CaPbPd in Pnma (NSP calculation) was studied in r²SCAN+rVV10, where its formation energy per atom equals -0.69 eV/atom.
C2RhSr2 in P-3m1 was studied in r2SCAN meta-GGA (remark: the magnetic order is undecided), where its largest atom-resolved magnetic moment equals 0.01 μ_B, its saturation magnetisation μ_0M_s equals 0.02 T and its magnitude of the spin polarization at the Fermi level equals 18 %.